Relaxed structures from a DFT study of the etch step (*O)SiF3 + HF(g) + NH3(g) → *OH + NH3(g) + SiF4(g) (HF breaking the last Si-O back bond, with NH3 as the proton's relay; once the site has reacted with 2 HF) on α-cristobalite SiO2(101) with 4.9 single silanols per nm²

They can include metastable forms and reference structures, such as a clean host or a free molecule. Learned potentials proposed many of the starting structures, and made any amorphous part.

A slab (F4H21NO63Si32), relaxed in r2SCAN+rVV10 with the first 40 atoms held:
121
Lattice="12.8567 0 0 -2.0524 12.6918 0 0 0 25" pbc="T T F"
H 7.08 2.814 6
H 3.353 5.987 6
H -0.375 9.16 6
H 8.755 12.333 6
H 1.73 0.184 6.474
H 10.859 3.357 6.474
H 7.132 6.53 6.474
H 3.405 9.703 6.474
O 5.86 1.102 7.332
O 2.133 4.275 7.332
O 11.262 7.448 7.332
O 7.535 10.621 7.332
Si 6.589 2.542 7.355
Si 2.862 5.715 7.355
Si -0.866 8.888 7.355
Si 8.264 12.061 7.355
Si 2.254 0.295 7.843
O 9.267 0.518 7.774
Si 11.383 3.467 7.843
O 5.539 3.691 7.774
Si 7.656 6.64 7.843
O 1.812 6.864 7.774
Si 3.929 9.813 7.843
O 10.941 10.037 7.774
O 0 2.816 7.898
O 9.129 5.989 7.898
O 5.402 9.162 7.898
O 1.675 12.335 7.898
Si 5.232 0.017 8.345
O 2.383 1.84 8.29
Si 1.505 3.19 8.345
O 11.512 5.013 8.29
Si 10.634 6.363 8.345
O 7.785 8.186 8.29
Si 6.907 9.536 8.345
O 4.058 11.358 8.29
O 7.806 2.577 8.414
O 4.078 5.75 8.414
O 0.351 8.923 8.414
O 9.481 12.096 8.414
Si 9.107 1.718 8.849
Si 10.773 11.236 8.847
O 10.406 2.676 8.865
Si 5.378 4.89 8.852
O 6.679 5.848 8.862
Si 1.652 8.065 8.852
O 2.953 9.022 8.864
O -0.774 12.184 8.866
O 1.562 3.875 9.802
O 10.688 7.036 9.809
O 6.886 10.191 9.826
O 5.238 0.605 9.85
O 5.208 4.284 10.339
O 10.493 10.658 10.325
O 8.955 1.128 10.356
O 1.485 7.484 10.352
O 0.268 2.132 11.214
O 9.187 5.424 11.194
Si 4.563 0.403 11.304
Si 0.947 3.599 11.261
Si 10.024 6.805 11.252
O 5.615 8.388 11.251
Si 6.262 9.873 11.279
O 1.72 11.674 11.346
O 3.512 1.605 11.599
O -0.139 4.744 11.608
O 9.031 8.024 11.601
O 5.053 10.855 11.734
Si 9.589 1.439 11.81
Si 11.077 10.815 11.824
H 5.095 11.823 11.779
Si 5.738 4.43 11.863
Si 1.97 7.669 11.886
O -0.35 10.074 11.882
O 11.037 0.778 12.016
O 7.235 3.846 12.039
O 9.707 3.02 12.097
O 3.458 7.084 12.123
O -1.537 12.367 12.199
Si 12.592 1.082 12.329
Si 8.755 4.316 12.293
O 5.829 5.987 12.28
O 2.048 9.228 12.312
O 5.762 0.457 12.393
O 2.112 3.684 12.378
O 11.186 6.762 12.377
Si 5.023 7.373 12.371
O 7.451 9.995 12.369
Si 1.114 10.565 12.361
Si -0.36 5.884 12.739
Si 8.763 9.135 12.747
Si 3.373 2.737 12.761
O 4.724 3.628 12.823
O 0.933 6.852 12.826
O 8.604 0.756 12.913
O 10.04 10.119 12.857
H 5.434 0.438 13.337
H 4.318 10.6 13.447
O -0.063 1.727 13.806
O 8.954 4.916 13.792
O 5.241 8.036 13.849
O 1.043 11.071 13.883
H 9.858 4.886 14.137
H 6.165 8.056 14.143
H 0.838 1.695 14.162
O 3 2.08 14.19
O -0.734 5.19 14.165
O 8.372 8.408 14.155
H 1.56 11.847 14.212
H 3.128 9.839 14.313
Si 8.269 1.025 14.448
H -0.298 4.361 14.387
H 8.843 7.603 14.392
N 3.889 10.511 14.385
H 3.639 1.426 14.553
F 7.135 2.08 14.64
F 4.744 0.155 14.691
H 3.502 11.443 14.681
H 4.596 10.165 15.024
F 5.752 12.363 15.101
F 9.532 1.525 15.229

A slab (F3H17O63Si32), relaxed in r2SCAN+rVV10 with the first 40 atoms held:
115
Lattice="12.8567 0 0 -2.0524 12.6918 0 0 0 25" pbc="T T F"
H 7.08 2.814 6
H 3.353 5.987 6
H -0.375 9.16 6
H 8.755 12.333 6
H 1.73 0.184 6.474
H 10.859 3.357 6.474
H 7.132 6.53 6.474
H 3.405 9.703 6.474
O 5.86 1.102 7.332
O 2.133 4.275 7.332
O 11.262 7.448 7.332
O 7.535 10.621 7.332
Si 6.589 2.542 7.355
Si 2.862 5.715 7.355
Si -0.866 8.888 7.355
Si 8.264 12.061 7.355
Si 2.254 0.295 7.843
O 9.267 0.518 7.774
Si 11.383 3.467 7.843
O 5.539 3.691 7.774
Si 7.656 6.64 7.843
O 1.812 6.864 7.774
Si 3.929 9.813 7.843
O 10.941 10.037 7.774
O 0 2.816 7.898
O 9.129 5.989 7.898
O 5.402 9.162 7.898
O 1.675 12.335 7.898
Si 5.232 0.017 8.345
O 2.383 1.84 8.29
Si 1.505 3.19 8.345
O 11.512 5.013 8.29
Si 10.634 6.363 8.345
O 7.785 8.186 8.29
Si 6.907 9.536 8.345
O 4.058 11.358 8.29
O 7.806 2.577 8.414
O 4.078 5.75 8.414
O 0.351 8.923 8.414
O 9.481 12.096 8.414
Si 9.106 1.72 8.849
Si 10.776 11.237 8.85
O 10.408 2.672 8.867
Si 5.378 4.892 8.853
O 6.678 5.849 8.859
Si 1.65 8.065 8.854
O 2.952 9.021 8.862
O -0.775 12.19 8.862
O 1.542 3.874 9.804
O 10.665 7.049 9.803
O 6.94 10.153 9.831
O 5.257 0.6 9.853
O 5.208 4.296 10.343
O 10.534 10.674 10.341
O 8.927 1.133 10.361
O 1.455 7.496 10.353
H 5.45 12.032 10.954
O 0.142 2.214 11.226
O 9.082 5.524 11.201
Si 9.958 6.881 11.236
Si 4.512 0.441 11.285
Si 0.885 3.652 11.254
Si 6.222 9.994 11.271
O 1.602 11.752 11.27
O 5.406 8.606 11.356
O 5.19 11.242 11.445
O 3.553 1.724 11.516
O -0.16 4.841 11.574
O 8.997 8.134 11.555
Si 9.497 1.52 11.836
Si 5.685 4.551 11.873
Si 1.914 7.721 11.892
Si 11.033 10.893 11.864
O 9.633 3.111 12.029
O 10.931 0.853 12.111
O 7.165 3.953 12.133
O -0.39 10.184 12.055
O 5.778 6.13 12.182
O 3.375 7.099 12.152
O -1.623 12.46 12.201
Si 8.7 4.406 12.309
O 2.012 9.293 12.257
Si 12.496 1.166 12.357
O 2.04 3.7 12.386
O 11.109 6.819 12.372
Si 4.919 7.479 12.425
O 7.373 10.053 12.404
Si 1.132 10.644 12.352
O 5.564 0.458 12.515
H 4.086 12.369 12.549
Si 3.353 2.806 12.711
Si -0.424 5.958 12.721
Si 8.703 9.199 12.745
O 4.638 3.778 12.832
O 0.842 6.956 12.837
O 8.446 0.905 12.898
O 9.959 10.212 12.864
O -0.116 1.817 13.827
O 8.974 4.989 13.801
O 1.297 11.343 13.814
O 5.089 8.019 13.937
O 2.988 2.045 14.104
H 9.895 4.975 14.102
O -0.801 5.227 14.129
O 8.364 8.426 14.133
H 0.796 1.782 14.152
H 3.508 1.264 14.323
H -0.358 4.399 14.342
H 8.771 7.57 14.297
H 5.982 8.201 14.252
Si 7.993 0.776 14.418
H 1.378 10.77 14.578
F 5.167 12.121 14.625
F 7.074 1.964 14.854
F 9.241 0.765 15.368

A slab (F4H21NO63Si32), relaxed in r2SCAN+rVV10 with the first 40 atoms held:
121
Lattice="12.8567 0 0 -2.0524 12.6918 0 0 0 25" pbc="T T F"
H 7.08 2.814 6
H 3.353 5.987 6
H -0.375 9.16 6
H 8.755 12.333 6
H 1.73 0.184 6.474
H 10.859 3.357 6.474
H 7.132 6.53 6.474
H 3.405 9.703 6.474
O 5.86 1.102 7.332
O 2.133 4.275 7.332
O 11.262 7.448 7.332
O 7.535 10.621 7.332
Si 6.589 2.542 7.355
Si 2.862 5.715 7.355
Si -0.866 8.888 7.355
Si 8.264 12.061 7.355
Si 2.254 0.295 7.843
O 9.267 0.518 7.774
Si 11.383 3.467 7.843
O 5.539 3.691 7.774
Si 7.656 6.64 7.843
O 1.812 6.864 7.774
Si 3.929 9.813 7.843
O 10.941 10.037 7.774
O 0 2.816 7.898
O 9.129 5.989 7.898
O 5.402 9.162 7.898
O 1.675 12.335 7.898
Si 5.232 0.017 8.345
O 2.383 1.84 8.29
Si 1.505 3.19 8.345
O 11.512 5.013 8.29
Si 10.634 6.363 8.345
O 7.785 8.186 8.29
Si 6.907 9.536 8.345
O 4.058 11.358 8.29
O 7.806 2.577 8.414
O 4.078 5.75 8.414
O 0.351 8.923 8.414
O 9.481 12.096 8.414
Si 9.099 1.717 8.842
Si 10.773 11.237 8.85
O 10.407 2.668 8.868
Si 5.38 4.89 8.85
O 6.679 5.85 8.862
Si 1.653 8.065 8.853
O 2.953 9.022 8.864
O -0.774 12.186 8.867
O 5.242 0.616 9.843
O 1.587 3.85 9.815
O 10.695 7.029 9.812
O 6.886 10.2 9.823
O 8.876 1.126 10.336
O 5.23 4.274 10.334
O 10.509 10.67 10.338
O 1.494 7.483 10.354
O 9.299 5.323 11.191
O 5.664 8.356 11.227
Si 4.614 0.387 11.312
O 0.339 2.102 11.257
Si 1.019 3.568 11.295
Si 10.067 6.743 11.263
Si 6.283 9.852 11.28
O 1.776 11.655 11.342
O -0.078 4.705 11.642
O 9.032 7.92 11.639
O 3.567 1.57 11.664
O 11.06 0.686 11.754
Si 9.6 1.352 11.755
Si 5.788 4.415 11.848
O 5.064 10.79 11.778
Si 11.091 10.788 11.841
H 5.029 11.762 11.83
Si 2.004 7.656 11.882
O -0.318 10.083 11.88
O 7.284 3.824 12.018
O 9.724 2.91 12.149
O 3.497 7.075 12.096
Si 12.55 1.041 12.281
Si 8.812 4.242 12.299
O 5.881 5.971 12.262
Si 5.065 7.35 12.349
O 2.068 9.212 12.322
O -1.566 12.329 12.299
O 5.858 0.418 12.354
O 2.182 3.652 12.41
O 11.243 6.733 12.373
O 7.494 9.957 12.352
Si 1.151 10.56 12.359
Si 8.78 9.069 12.749
Si 3.448 2.716 12.818
O 4.793 3.621 12.822
Si -0.305 5.86 12.754
O 0.986 6.831 12.834
O 8.729 0.577 12.895
O 10.074 10.033 12.852
H 5.57 0.377 13.312
H 4.311 10.44 13.502
O 12.558 1.77 13.733
O 9.007 4.875 13.786
O 5.279 8.01 13.829
O 1.083 11.083 13.878
H 9.913 4.864 14.126
H 6.204 8.038 14.12
O -0.678 5.178 14.187
O 8.372 8.379 14.172
H 1.625 11.844 14.194
O 3.174 2.103 14.276
H 3.056 9.769 14.348
H -0.23 4.352 14.399
H 8.81 7.554 14.404
N 3.861 10.386 14.431
Si 8.688 0.554 14.483
H 12.543 1.221 14.52
H 3.818 1.443 14.604
F 4.908 0.091 14.672
H 3.533 11.352 14.705
F 5.993 11.897 14.971
F 10.133 0.615 15.101
F 7.861 1.739 15.074
H 4.535 9.997 15.078

A slab (F3H17O63Si32), relaxed in r2SCAN+rVV10 with the first 40 atoms held:
115
Lattice="12.8567 0 0 -2.0524 12.6918 0 0 0 25" pbc="T T F"
H 7.08 2.814 6
H 3.353 5.987 6
H -0.375 9.16 6
H 8.755 12.333 6
H 1.73 0.184 6.474
H 10.859 3.357 6.474
H 7.132 6.53 6.474
H 3.405 9.703 6.474
O 5.86 1.102 7.332
O 2.133 4.275 7.332
O 11.262 7.448 7.332
O 7.535 10.621 7.332
Si 6.589 2.542 7.355
Si 2.862 5.715 7.355
Si -0.866 8.888 7.355
Si 8.264 12.061 7.355
Si 2.254 0.295 7.843
O 9.267 0.518 7.774
Si 11.383 3.467 7.843
O 5.539 3.691 7.774
Si 7.656 6.64 7.843
O 1.812 6.864 7.774
Si 3.929 9.813 7.843
O 10.941 10.037 7.774
O 0 2.816 7.898
O 9.129 5.989 7.898
O 5.402 9.162 7.898
O 1.675 12.335 7.898
Si 5.232 0.017 8.345
O 2.383 1.84 8.29
Si 1.505 3.19 8.345
O 11.512 5.013 8.29
Si 10.634 6.363 8.345
O 7.785 8.186 8.29
Si 6.907 9.536 8.345
O 4.058 11.358 8.29
O 7.806 2.577 8.414
O 4.078 5.75 8.414
O 0.351 8.923 8.414
O 9.481 12.096 8.414
Si 9.1 1.718 8.842
Si 5.38 4.893 8.848
O 10.408 2.665 8.868
O 6.678 5.851 8.859
Si 1.65 8.065 8.859
O 2.953 9.021 8.86
Si 10.775 11.237 8.852
O -0.777 12.19 8.863
O 1.55 3.824 9.831
O 10.674 7.054 9.801
O 6.96 10.158 9.827
O 5.272 0.602 9.851
O 8.861 1.119 10.337
O 5.227 4.294 10.337
O 1.466 7.506 10.362
O 10.519 10.696 10.35
H 5.47 12.016 10.893
O 9.152 5.478 11.195
Si 9.993 6.857 11.243
O 1.611 11.74 11.244
Si 4.537 0.417 11.285
O 0.128 2.199 11.296
Si 0.922 3.61 11.3
O 5.421 8.611 11.339
Si 6.246 9.991 11.266
O 5.227 11.251 11.434
O 3.594 1.706 11.544
O -0.096 4.824 11.616
O 9.003 8.082 11.581
Si 9.477 1.467 11.798
Si 5.731 4.564 11.854
Si 1.936 7.74 11.901
Si 11.038 10.872 11.873
O 10.898 0.734 11.959
O 9.661 3.05 12.015
O -0.379 10.175 12.011
O 7.205 3.951 12.113
O 3.4 7.11 12.144
O 5.819 6.143 12.155
Si 12.421 1.117 12.349
Si 8.751 4.364 12.297
O 2.023 9.309 12.267
O -1.648 12.433 12.285
O 2.071 3.608 12.439
O 11.151 6.805 12.368
Si 4.946 7.483 12.412
O 7.393 10.033 12.403
Si 1.131 10.653 12.358
O 5.596 0.382 12.511
H 4.135 12.3 12.477
Si 3.435 2.788 12.744
Si -0.378 5.957 12.74
O 4.688 3.806 12.824
Si 8.712 9.166 12.753
O 8.45 0.875 12.895
O 0.88 6.959 12.852
O 9.978 10.165 12.871
O 12.527 1.828 13.81
O 9.029 4.925 13.797
O 5.134 8.014 13.924
O 1.246 11.258 13.852
H 1.215 12.211 13.979
H 9.955 4.941 14.083
O 3.295 2.012 14.169
O -0.77 5.241 14.153
H 6.03 8.193 14.234
O 8.354 8.417 14.151
Si 7.95 0.79 14.4
H -0.285 4.445 14.394
H 8.788 7.583 14.352
H 12.449 1.281 14.594
H 4.09 2.014 14.71
F 5.224 12.095 14.667
F 6.933 1.926 14.763
F 9.173 0.931 15.378
